{"compound": "OsTlBr6", "space_group": "R-3m", "method": "LDA", "remark": "doubtful: it includes the strain energy of another functional's geometry", "ΔHf [eV per atom]": -0.80}
{"compound": "orthorhombic Al1 As1 Ga1 N1", "space_group": "Pmm2", "method": "SCAN+rVV10", "remark": "doubtful: it includes the strain energy of another functional's geometry", "ΔHf [eV per atom]": -0.46}
{"compound": "Y2Pt3PdAl2", "space_group": "P3m1", "method": "LDA", "remark": "doubtful: it includes the strain energy of another functional's geometry", "ΔHf [eV per atom]": -1.12}
{"compound": "monoclinic Au3 Nb1 Ni1", "space_group": "C2/c", "method": "r²SCAN", "ΔHf [eV per atom]": -0.05}